Simulation summary

compound	space group	case	method	remark	result
Ga2AuPtLa	P4/nmm, #129	-	r2SCAN meta-GGA	-	ωp (E ∥ a) 5.2 eV; c-axis plasma frequency 2.7 eV
BaSrZn2O2Te2	P3m1	-	r2SCAN meta-GGA	-	refractive index for light polarized perpendicular to the c axis 2.438; nc 2.130
RuCo2Ba3O9	Cm, #8	-	r2SCAN+U and HSE06	-	static εr 18.8
ordered Ba0.75Sr0.25MoO4	P1, #1	-	r2SCAN meta-GGA	signs depend on the cell's orientation	piezoelectric constant e21 0.03 C m⁻²; piezoelectric constant e22 -0.04 C m⁻²; piezoelectric constant e23 0.01 C m⁻²; piezoelectric constant e24 0.03 C m⁻²; piezoelectric constant e25 -0.01 C m⁻²; piezoelectric constant e26 0.02 C m⁻²
Na2TiF6 (sodium hexafluorotitanate)	P321, #150	-	r2SCAN meta-GGA	signs depend on the cell's orientation	piezoelectric constant e11 0.06 C m⁻²; piezoelectric constant e14 0.08 C m⁻²
BaP4Te2	Pnma, #62	-	r2SCAN meta-GGA	-	temperature coefficient of the valence band edge at 300 K (fixed lattice) 0.23 meV/K; zero-point renormalization of the valence band maximum at fixed lattice parameters 31 meV; VB edge energy shift ΔEv at 300 K excluding lattice expansion 84 meV
Li2Sn(OH)6 (lithium hexahydroxostannate)	P21/c, #14	conduction-band electrons	r2SCAN+SOC	-	maximum S²σ/τ at 300 K 2.9 ×10¹⁰ W/(m K² s); maximum S²σ/τ at 600 K 8.0 ×10¹⁰ W/(m K² s); maximum S²σ/τ at 900 K 15 ×10¹⁰ W/(m K² s)
Li4SeO5	C2/c, #15	evaluated at temperature T = 600 K	r2SCAN meta-GGA	-	lattice thermal conductivity (kL) 4.0 W/mK; isotope-pure lattice thermal conductivity (LTC) 4.0 W/mK; lattice thermal conductivity at a grain size of 100 nm 3.3 W/mK; lattice thermal diffusivity 1.0 mm²/s; constant-volume heat capacity 3.90 MJ/(m³ K); anharmonic linewidth/frequency (heat-capacity-weighted, %) 7.2
LaRhP	I41md	-	r2SCAN meta-GGA	-	nearest-neighbour Rh–P distance 2.39 angstrom; nearest-neighbour La–Rh distance 3.12 angstrom
GaIn2BiS6	P21/m, #11	-	r2SCAN+rVV10	-	average phonon frequency of the Bi atoms 78 cm⁻¹; average phonon frequency of the In atoms 119 cm⁻¹; average phonon frequency of the Ga atoms 176 cm⁻¹; average phonon frequency of the S atoms 240 cm⁻¹
Sc2Zn2O5	R3m, #160	evaluated at temperature T = 600 K	r2SCAN meta-GGA	-	wavenumber below which modes carry 50% of the heat in a polycrystal with 100 nm grains 105 cm⁻¹; wavenumber below which modes carry 90% of the heat in a polycrystal with 100 nm grains 283 cm⁻¹
ordered Mg0.4Cd0.2Zn0.4S	I-4m2, #119	-	r2SCAN meta-GGA	-	highest longitudinal-optic (LO) polar mode frequency 416 cm⁻¹
CdCs2Br2Cl2	I4/mmm, #139	-	r2SCAN+rVV10	-	nearest-neighbour Cd–Cl distance 2.64 angstrom; nearest-neighbour Cd–Br distance 2.73 angstrom; nearest-neighbour Cs–Cl distance 3.56 angstrom
GaCl2	Pnna	-	r2SCAN+rVV10 and r2SCAN	-	frequency of the strongest IR mode 357 cm⁻¹; integrated molar absorption coefficient of the strongest IR band 104 km/mol; total IR intensity 511 km/mol; highest longitudinal-optic (LO) polar mode frequency 394 cm⁻¹
CaP7	P21/c, #14	-	r2SCAN+SOC	The undoped crystal's own electrons and holes change the coefficient by 10 μV/K or more up to 10¹⁸ per cm³ at 900 K, and the second set's often at heavier doping and lower temperature too. Those values hang on the gap, and on giving electrons and holes the same relaxation time. r2SCAN usually makes a gap too narrow. HSE06 gives these bands a gap of 1.62 eV	electrical conductivity per relaxation time σ/τ of the undoped material at 600 K 7.3e-05 ×10¹⁸ per Ω m s; electrical conductivity per relaxation time σ/τ of the undoped material at 900 K 0.0058 ×10¹⁸ per Ω m s
K2TeI6 (potassium hexaiodotellurate)	P21/c, #14	-	r2SCAN and r2SCAN+rVV10	-	static εr 8.6